According to r2SCAN-D4//ωB97X-D3(BJ), gas-phase abstraction from Ga(CH3)3 by atomic chlorine to form Ga(CH2)(CH3)2 and HCl has a reaction enthalpy at 298 K of -30.4 kJ/mol.